Calculated properties

Task: estimate the B3LYP-D4/C-PCM result for the first intermediate in the aqueous cleavage of the Ge-Si bond of GeH(OH)2-SiH3 (a cluster model of SiGe) by F⁻ with NH4⁺ (3 further explicit waters, etchant at 1 mol/L, its parts already together, associative path; at this point: adduct).
Answer: Ge-Si distance (bond to the leaving group) 2.389 Å, Ge-F distance (new bond) 2.117 Å and angle between the new bond and the bond to the leaving group 83 degrees

Q: What does DD-r2SCAN give for a defect pair of a Si substitutional on Ga and a missing Ga atom in ZnGaInO$_{4}$ [P2/m] (cation-ordered structure, total magnetic moment 1 μB for q = +1 and 0 μB for q = 0) (remark: one charge is never the lowest (negative U); from an extrapolated curve; such barriers missed their lab check, and real ones can be far lower)?
A: The classical capture barrier from the configuration-coordinate curves (hole capture at charge 0) is 0.11 eV.

Q: What does G0W0@ωB97X-D3(BJ)//ωB97X-D3(BJ) give for gaseous CClI (name: chloroiodomethylene) (remark: not checked against measurements)?
A: The binding energy of occupied level 8 (counted from the highest, with levels of like energy grouped) is 22.7 eV and the binding energy of occupied level 9 (counted from the highest, with levels of like energy grouped) is 27.6 eV.

Q: What does r2SCAN+rVV10 give for the reaction 1/2 I2(g) → I(surface) on Al(100) slab, initially bare, with I surface coverage of 6.3 atoms per square nanometre (A = 1.27 nm² per surface cell) (remark: this method missed its lab check; a rebuilt layer, which a real surface needn't reach)?
A: The mean reaction energy (from zero up to this coverage) is -1.59 eV and the mean reaction energy (from 3.1 per nm² up to this coverage) is -1.61 eV.

Q: What does PBEsol give for the band of the bend of OH bonded to Hf and Si (mixed with the Si-O stretch of OH bonded to Si; bend of OH bonded to Si; the higher in wavenumber of 2 such; 2 modes per cell) at the reacting site before the step Hf-O-H* + HfCl4 → Hf-O-HfCl3* + HCl (earlier: HfCl4 binds at O-H and loses Cl as HCl, then H2O replaces the grafted group's Cl with OH, releasing HCl (three times)) on alpha-cristobalite SiO$_{2}$ (101) surface carrying 4.9 × 10¹⁴ single silanols/cm² (A$_{cell}$ = 1.6 nm²) (remark: not checked against measurements)?
A: The infrared intensity (per cell, field normal to the surface) is 280 km/mol.

Task: estimate the r²SCAN result for InAs [F-43m] (under equibiaxial tensile strain in the (111) plane, relaxed along the normal).
Answer: distance between the In-As neighbours that the load stretches most (at 0% biaxial strain) 2.646 Å, distance between the In-As neighbours that the load stretches most (at 0.8% biaxial strain) 2.658 Å, distance between the In-As neighbours that the load stretches most (at 2% biaxial strain) 2.679 Å, distance between the In-As neighbours that the load stretches most (at 4% biaxial strain) 2.715 Å, distance between the In-As neighbours that the load stretches most (at 6% biaxial strain) 2.752 Å and distance between the In-As neighbours that the load stretches most (at 8% biaxial strain) 2.792 Å

Q: What does r²SCAN give for a Zn atom (bonded to 4 O; 3.51 Å from the defect) at an O vacancy holding one H (charge +1; as H on metal; the missing O was bonded to 1 Ga and 3 Zn; nearest metals Ga at 1.8 Å, Zn at 2.1 Å, Zn at 2.6 Å, Zn at 2.8 Å and Ga at 3.2 Å) in a-GaZnO (Ga:Zn = 1:5) (remark: such values missed their lab check; a learned potential made the glass)?
A: The quadrupole coupling C_Q of ⁶⁷Zn is 23.3 MHz and the field-gradient asymmetry η is 0.82.

Task: estimate the HSE06 result for interstitial Ag in monoclinic HfO2 [P21/c] (charge +2, spin 1/2, about Ci symmetry, nucleus: Hf with 7 O at 2.02 to 2.31 Å, 3.31 Å from the atom with the most spin, mean of 2 alike) (remark: hardly checked against measurements for such a metal; the isotropic part lacks core polarization).
Answer: isotropic ¹⁷⁷Hf hyperfine coupling a -3.88 MHz and axial ¹⁷⁷Hf hyperfine coupling b (A∥ = a + 2b) -0.13 MHz